Simulation summary

We ran DFT-HSE06 on SnF₂ (stannous fluoride) (P3̄m1) and found that its computed monolayer energy gap is 4.38 eV.